Simulation summary

the reaction Ru(Me-amd)2(CO)* → Ru(Me-amd)(CO)* + Me-amd* on Ru(0001), Me-amd: N,N'-dimethylacetamidinate / rev-vdW-DF2 (remark: this method puts whole depositions too far uphill) / ΔrE for separately adsorbed species -0.29 eV
reaction Mo(CH2CHCHCH2)* + O* → Mo* + CH2CHCH(CH2)O* on Mo(110) / rev-vdW-DF2 (remark: this method puts whole depositions too far uphill) / ΔrE for separately adsorbed species 1.95 eV